[r2SCAN with HSE06 band edges] lithium thallium oxide (Li5TlO4) in P42/nmc, interstitial oxygen, growth conditions most conducive to defect formation: E_form at the VBM (q = +1) = 0.89 eV, E_form at the VBM (q = 0) = 2.11 eV, E_form at the VBM (q = -1) = 4.72 eV, E_form at the VBM (q = -2) = 7.63 eV
[r2SCAN+U] fenaksite (KNaFeSi4O10), (01-1) surface plane, outermost layer O, subsurface Fe: γ_surf = 0.6 J/m^2